First-principles data

Formula	Space group	Functional	Remark	Density of states within about 0.4 eV of the Fermi energy [states/eV per atom]
NiMn	P4/mmm	GGA-PBE	doubtful	0.941